DFT results

Compound; System; Theory; Remark; Shortest Sn–Te bond length, q = 0 [angstrom]; off-center distance of the Sn dopant, charge state 0 [angstrom]; Shortest Sn–Te bond length, q = -1 [angstrom]; off-center distance of the Sn dopant, charge state -1 [angstrom]; Shortest Sn–Te bond length, q = -2 [angstrom]; off-center distance of the Sn dopant, charge state -2 [angstrom]
trigonal Te; substitutional tin (Sn_Te); DD-RSH-CAM; this charge state isn't settled; 2.90; 0.17; 2.92; 0.18; 2.94; 0.19